DFT results

We ran ωB97X-D3(BJ) on gaseous FeI3⁺ (quintet, rearranged, cation of: iron triiodide) and found that its net atomic charge of iron in the Hirshfeld scheme is 0.35 e, its lowest Hirshfeld partial charge on any I atom is -0.02 e, its highest Hirshfeld charge on any I atom is 0.33 e, its Hirshfeld spin population on the Fe atom is 3.60, its minimum Hirshfeld atomic spin population ρ_s(I) is 0.07 and its highest Hirshfeld-partitioned spin population at a single I center is 0.26.

When the reaction CH3C* → CH3* + C* on Al/Rh-terminated RhAl(110) is calculated with optB88-vdW//rev-vdW-DF2 (remark: not checked against measurements), the surface reaction energy ΔE, each adsorbate in its own cell is 1.15 eV.

We ran r2SCAN on r2SCAN+rVV10 geometries on a surface Si atom (bonded to 3 Si, and to Si of the adsorbate; 0.3 Å below the adsorbate-free surface's top heavy atom; one of 2 alike) beside reacted Si2H6 (split into 2 × SiH3 (on Si)) on bare Si(100) p(2×2) surface with tilted dimers (surface coverage 0.85 nm⁻²) (remark: other products may be lower) and found that its Bader charge on Si in the ground state is -0.12 e, its Bader charge on Si in the core-hole state, including the charge of the hole is -1.49 e and its peak-to-peak variation of the initial-state silicon 2p3/2 shift among like atoms is 0.26 eV.

When the carbon–indium neutral-atom pair in isolation (unrestricted formalism, lowest electronic state obtained) is calculated with scalar-relativistic r2SCAN, the expectation value of the S² operator with the atoms 0.45 Å apart is 0.76, the expectation value of the S² operator with the atoms 0.5 Å apart is 0.76, the expectation value of the S² operator with the atoms 0.6 Å apart is 0.76, the expectation value of the S² operator with the atoms 0.7 Å apart is 0.76, the expectation value of the S² operator with the atoms 0.8 Å apart is 0.76 and the expectation value of the S² operator with the atoms 0.9 Å apart is 0.75.

We ran r2SCAN+rVV10 on the etch step ClF3(g) → ClF (near the surface, with no covalent bond to it) + F (on 1 Hf and 1 O) + F (on 2 Hf) (ClF3 breaking its Cl-F bond) on clean (001) facet of m-HfO₂ (surface unit cell of 1.06 nm²) (remark: not checked against measurements; the surface is metastable, as it has a lower form) and found that its reaction energy ΔE_r from the isolated reactants to the product is -2.48 eV.

When the reaction Ti(N(CH3)2)3(Cp)* + H* → Ti(N(CH3)2)2(Cp)* + HN(CH3)2* on Si-terminated C54-TiSi2(111) is calculated with r2SCAN+rVV10//rev-vdW-DF2 (remark: the same calculation in rev-vdW-DF2 missed its lab check; the saddle is only one stage's, and another may be higher; DFT didn't follow the whole path), the E_TS − E_IS, with the reactants adsorbed separately as the initial state is 0.92 eV.

When the reaction Hf(NMe2)4 → C8H23HfN4* + H* (by C-H scission; Hf(NMe2)4 = tetrakis(dimethylamido)hafnium) at a full inhibitor layer of hexafluoroacetylacetone (enol) (bound by Hhfac → C5HO2F6* + ½ H2; 2.0 per nm²) on clean W(110) surface (in-plane cell area 1.48 nm², pressure of the gas 10 Pa) is calculated with transition-state theory on rev-vdW-DF2//r2SCAN+rVV10 (remark: not checked against measurements; the inhibitors move aside, over an unknown barrier; with estimated vibrations), the Arrhenius parameter E_a for the rate constant from the adsorbed state at 250 °C is 0.33 eV, the log10 k_fwd (k_fwd in s⁻¹, adsorbed reactant) at 250 °C is 5.3 and the log10 of the reaction probability per impingement at T = 250 °C is -6.8.

We ran r2SCAN with semicore states on an O atom (bonded to 2 In and 1 Zn at 1.94 to 2.11 Å) in amorphous 2:1:1 indium-gallium-zinc oxide (pristine structure from quench run 4) (remark: such values missed their lab check; a learned potential made the glass) and found that its ¹⁷O QCC (C_Q) is -5.38 MHz.